DFT results

compound & system & method & remark & C_Q(¹⁷O) [MHz] \\
\hline
am-InGaZnO₄ & O atom (bonded to 1 In, 2 Ga and 1 Zn; 2.74 Å from the defect) at an O vacancy (charge +2; the missing O was bonded to 2 In and 2 Ga; nearest metals Ga at 2.2 Å, In at 2.3 Å, Ga at 2.3 Å, In at 2.7 Å and Zn at 3.0 Å) & LAK on r2SCAN geometries & such values missed their lab check; a learned potential made the glass; includes a lasting rearrangement of the glass & -3.26 \\